α-cristobalite SiO2(101) with 4.9 single silanols per nm², band of the rock of CH3 bonded to N (mixed with the antisymmetric deformation of CH3 bonded to N; the highest in wavenumber of 3 such; one mode per cell) at the reacting site before the step O-Hf(C5H5)(NMe2)(OH)* + H2O → O-Hf(C5H5)(OH)2* + HNMe2 (earlier: HfCp(NMe2)3 binds at O-H and loses NMe2 as HNMe2, then H2O replaces the grafted group's NMe2 with OH, releasing HNMe2), 1.6 nm² cell by GGA-PBEsol (remark: such values missed their lab check in r2SCAN+rVV10) → ν̃_harm 1226 cm^-1